Simulation summary

We ran r2SCAN+rVV10 on the reaction Si-OH + HCl → Si-Cl + H2O of one molecule with one Si-OH bond in SiO2 (amorphous, Si:OH = 6:1, model formula Si36O75H6) (for the bond with the lowest-energy transition state found) (remark: barely checked against measurements; the glass is a bond-switching model; probably about 0.2 eV too low, to judge by coupled cluster on molecules) and found that its barrier height from the molecule's lowest-energy configuration adjacent to the bond is 0.91 eV. When the step along [010] on the (100) surface of TiN [Fm-3m] (unreconstructed, one layer high) is calculated with r2SCAN+rVV10 on rescaled PBEsol geometries (remark: not checked against measurements; fitted to a few narrow terraces), the step-step interaction coefficient A (energy per unit length A/w², terrace width w) is 894 meV Å. When an isolated pair of neutral V and Ir atoms (lowest electronic state found, relative to the separate atoms) is calculated with scalar-relativistic MP2 (remark: not checked against measurements), the interaction potential at an internuclear distance of 0.8 Å is 385.8 eV and the interaction potential at an internuclear distance of 0.9 Å is 222.0 eV. We ran HSE06 ΔSCF on r2SCAN geometries on an O atom (neighbours Ga at 1.79 Å (which has 4 O), Zn at 1.90 Å (4 O), In at 2.06 Å (6 O)) in amorphous In-Ga-Zn-O (In:Ga:Zn = 4:1:1) (non-defective cell, melt-quench realization 1) (remark: not checked against measurements; a learned potential made the glass) and found that its ΔBE(O 1s) relative to the O mean in the defect-free film is 0.45 eV. We ran harmonic transition-state theory on RPBE//rev-vdW-DF2 on the reaction AlCl2* → AlCl* + Cl* on Al-terminated Al3Ti(110) and found that its 200 °C forward rate constant, log10(k/s⁻¹) is 9.1, its 300 °C forward rate constant, log10(k/s⁻¹) is 9.8, its 400 °C forward rate constant, log10(k/s⁻¹) is 10.2 and its log10 of the reverse rate constant in s⁻¹ at 300 °C, per site at unit coverages is 11.8. When substitutional phosphorus on the carbon site next to a hydrogen interstitial in 4H-silicon carbide [P63mc] (polytype 4H, total charge Q = 0, local symmetry Cs) is calculated with HSE06 at r2SCAN's lattice, the d_min(H–Si) at the defect is 1.544 angstrom. We ran r2SCAN molecular dynamics on the recoil ejection of F from the surface of α-cristobalite SiO2(101) surface with 4.9 F atoms per nm² (kick 25° from the outward normal at a random open azimuth to the F atom, which has 1 F-Si bond to the surface and is outermost, 1.63 nm² cell at 0 K, one trajectory after a recoil of 8.116 eV) and found that its maximum restoring force F_max on F is 4.96 eV/Å, its outward z-displacement of F at max. force is 0.40 angstrom, its trajectory angle to the surface normal upon detachment of the fluorine is 28 degrees, its lateral kinetic energy of the F atom as it clears the surface is 0.14 eV, its kinetic energy in the slab upon escape of the fluorine atom is 0.19 eV and its maximum atomic displacement in the slab as the F atom clears the surface is 0.48 angstrom. We ran LAK + Boltzmann transport with a constant relaxation time on ZrCuSn [Pnma] (r2SCAN structure, axes b < a < c) (remark: the same calculation in r2SCAN missed its lab check on Hall coefficients for a constant mean free path; so anisotropic that a polycrystal's value can lie far from the mean) and found that its low-field ordinary Hall constant at 295 K for a field applied along the a direction (positive if hole-like) is 16.6 ×10⁻¹⁰ m³/C, its normal Hall coefficient at 295 K (low field along b, negative for n-type conduction) is 3.63 ×10⁻¹⁰ m³/C, its weak-field ordinary Hall constant at 295 K for a c-axis field (positive if hole-like) is -0.890 ×10⁻¹⁰ m³/C and its directionally averaged low-field Hall coefficient R0 at T = 295 K is 6.45 ×10⁻¹⁰ m³/C.